We ran r2SCAN+D3(BJ)+SOC on the (010) surface of FrLi2As [Pmmn] (7.0 Å film) and found that its CBM depth below vacuum is 1.78 eV.
When a neutral vacancy on the niobium sublattice (V(Nb)) (site 2 of 3) in TaNb5C3 [R3] (supercell of 36 atoms) is calculated with r²SCAN, the mean outward relaxation of the nearest neighbours around the defect is 0.062 Å and the displacement d_max of the most displaced host atom is 0.081 Å.
When a neutral vacancy on the arsenic sublattice (V(As)) (site 2 of 4) in In3Al3As4Sb2 [Cm] (supercell of 36 atoms) is calculated with HSE06, the calculated HOMO-LUMO gap is 0.000 eV.
When SnGePbSi5 [Cm] is calculated with r²SCAN, the mean atomic volume is 24.2 A^3/atom.
When a (110)-oriented AgAlO2 surface [I-42d] (t_film = 5.2 Å) is calculated with r²SCAN, the ionization potential is 5.96 eV.
When a (100)-oriented Na2ZnSiSe4 surface [I-4] (t_film = 13.3 Å) is calculated with HISS, the ionization potential is 6.71 eV.
When a (001)-oriented NbPtAu surface [Cmcm] (t_film = 11.6 Å) is calculated with r²SCAN, the specific surface energy is 1.96 J/m^2.
We ran SOGGA on NaAuC2 [P4/mmm] and found that its K0 is 53 GPa.
When the (001) surface of Au3In2Bi2 [C2/m] (17.2 Å film) is calculated with SG4, the work function is 3.78 eV.
We ran r2SCAN+rVV10 on a (010)-oriented Hf2NiSi2 surface [C2/m] (t_film = 7.7 Å) and found that its specific surface energy is 2.78 J/m^2.
When a (11-20)-oriented Tl2GeF6 surface [P-3m1] (t_film = 8.7 Å) is calculated with PBEsol, the CBM depth below vacuum is 3.06 eV.
We ran HISS on a (11-20)-oriented CaHgBr2 surface [R-3m] (t_film = 8.3 Å) and found that its CBM depth below vacuum is 2.31 eV.